First-principles data

compound & symmetry & system & theory & remark & result \\
\hline
amorphous InGaZnO4 surface carrying 6.9 × 10¹⁴ OH/cm² & - & band of the Zr-O stretch of O bonded to two Zn and Zr (mixed with the symmetric Zn-O stretch of O bonded to two Zn and Zr; one mode per cell) at the reacting site after the step O-ZrCl3* + H2O → O-ZrCl2(OH)* + HCl (earlier: ZrCl4 binds at O-H and loses Cl as HCl), 1.2 nm² supercell & r2SCAN+rVV10 & not checked against measurements; one small patch, and a learned potential made the glass; other bonds also changed, which the equation doesn't show; the product may have lower forms & IR band intensity per simulation cell (electric field along the surface normal) 120 km/mol \\
bilayer of α-In2Se3-type Al2Se3 (fourfold side down) on α-In2Se3-type Al2Se3 (fourfold side up) in AcBbA BaAcB stacking & - & stacking notation starts at the bottom, capitals mark anions & HSE06 on r2SCAN+rVV10 geometries & not checked against measurements & valence band edge relative to the vacuum level above the top surface (at 0.24 of the distance from Γ to M) -7.110 eV; VBM weight on layer 1 from the bottom 50 %; VBM weight on layer 2 from the bottom 50 %; conduction band edge at M with respect to the vacuum level above the slab -4.866 eV; share of the CBM partial charge density in layer 1 from the bottom 50 %; share of the CBM partial charge density in layer 2 from the bottom 50 % \\
perovskite-phase SrZrO3 with 1 calcium substituted for zirconium and 1 oxygen vacancy for every 8 formula units & - & most favorable arrangement found, cell and ions relaxed, space group P1, pseudo-cubic axes with a ≤ b ≤ c, monodomain fixed-strain response at 0 K & DFT (LDA) & not checked against measurements; the cell is polar, so this may be a frozen ferroelectric's response & relative permittivity ε_r in the a direction from the D–E chord between ±1 MV/cm 40.3; dielectric polarisation induced along a by a 1 MV cm⁻¹ field in the lower-permittivity sense 3.18 μC cm⁻²; W_st (1 MV/cm, E ∥ a, stiffer sense) 1.53 J/cm³; ΔP_a at E = 1 MV/cm (softer polarity) 3.78 μC cm⁻²; energy-storage density W at E = 1 MV/cm (E ∥ a, softer sense) 1.93 J/cm³ \\
SiHCl3 adsorbed on Si-terminated tetragonal WSi2(112) precovered with 9.6 CO per nm² & - & 1.24 nm² surface supercell & rev-vdW-DF2 & the surface itself rearranges; the layer rearranges into a lower form than its reference; the layer has a lower arrangement that the search missed; the search may have missed a lower arrangement of the layer; may include a further rebuilding of the surface; the layer is metastable & longest Cl–Si bond in the adsorbed species 2.06 Å; Si–H bond length in the adsorbate 1.47 Å \\
monoclinic HfO2 & P21/c & As on O's site, on the 4e site with 3 Hf + 1 O neighbours at a mean 2.19 Å & DFT (r2SCAN) & - & shortest As–Hf bond length, q = -3 2.43 Å; off-center displacement of As (charge state -3) 1.28 Å \\
amorphous indium gallium oxide with an atomic In:Ga ratio of 3:1 & - & In atom (bonded to 5 O; 3.45 Å from the defect) (the lower in coupling of 2 such) at an O vacancy with one H 3.7 Å away (charge -1; as H on metal; the missing O was bonded to 2 In and 1 Ga; the metals nearest to the vacant site are In at 2.0 Å, In at 2.0 Å, In at 3.4 Å, In at 3.4 Å and In at 3.5 Å) & LAK on r2SCAN geometries & such values missed their lab check, which had only other elements; a learned potential made the glass; metals trap two of the electrons, and in HSE06 such forms are almost never as stable as charge +1; the sign means little, as η is near 1 & ¹¹⁵In quadrupole coupling C_Q (eQV_zz/h) 189 MHz \\
wurtzite gallium nitride & No. 186 & Si(Ga)-Mn(Ga) associate, charge +1, Cs symmetry, local vibrational mode: the 2nd highest of 8 & HSE06 at r2SCAN's lattice & may lie within the host's longitudinal optical band & harmonic frequency ω 788 cm-1 \\
perovskite SrTiO3 with 2 Ba for Sr and 2 Hf for Ti in 8 formula units & - & one quasi-random cell, stress-free, space group Cc, pseudocubic axes a ≤ b ≤ c & PBEsol on r2SCAN+rVV10 geometries & not checked against measurements & mean Born dynamical charge of titanium in the a direction 6.41 e; ⟨Z*_bb⟩ of Ti 6.41 e; average Born effective charge of Ti along the c axis 5.98 e; mean Born dynamical charge of hafnium in the a direction 6.54 e; ⟨Z*_bb⟩ of Hf 6.54 e; average Born effective charge of Hf along the c axis 5.83 e \\
bare α-Al2O3(0001) & - & reaction Al* + 3 HCl(g) + en(g) → Al vacancy holding 3 H + AlCl3(en)(g) (en = ethylenediamine) at a top Al atom (originally bonded to 3 O), 1.37 nm² cell & rev-vdW-DF2//r2SCAN+rVV10 & not checked against measurements & overall reaction energy per atom removed -3.09 eV \\
reaction Ti(N(CH3)2)3(Cp)* → Ti(CH3NCH2)(N(CH3)2)2(Cp)* + H* on Si-terminated C49-TiSi2(021) (axes a < c < b) & - & - & harmonic transition-state theory on rev-vdW-DF2 & this method missed its lab check on barriers & log10 of the forward rate coefficient in s⁻¹ at 200 °C 6.8; log10 of the forward rate coefficient in s⁻¹ at 300 °C 8.2; log10 of the forward rate coefficient in s⁻¹ at 400 °C 9.2; log₁₀(k_−1/s⁻¹), reverse step, per site with θ = 1 for each reacting adsorbate, T = 300 °C 5.3; log10 of the reactive sticking coefficient at 300 °C -2.6 \\
gaseous Sb(CF3)Cl2 & - & name: dichloro(trifluoromethyl)antimony & binary-encounter-Bethe (BEB) theory on G0W0 levels//ωB97X-D3(BJ) & not checked against measurements & σ_ion (total, electron impact, 12 eV) 0.161 Å²; σ_ion (total, electron impact, 15 eV) 1.61 Å²; σ_ion (total, electron impact, 20 eV) 4.70 Å²; σ_ion (total, electron impact, 30 eV) 9.62 Å²; σ_ion (total, electron impact, 50 eV) 14.0 Å²; σ_ion (total, electron impact, 70 eV) 15.2 Å² \\
amorphous-phase Ga2O3 & - & Ga atom (bonded to 4 O; 2.52 Å from the defect) at interstitial H (charge +1; as a hydroxyl; nearest metals Ga at 2.3 Å, Ga at 2.3 Å, Ga at 2.5 Å, Ga at 2.5 Å and Ga at 3.1 Å) & DFT (r2SCAN) & such values missed their lab check; a learned potential made the glass & quadrupole interaction constant C_Q of the ⁷¹Ga nucleus 6.7 MHz; electric-field-gradient (EFG) asymmetry η 0.51 \\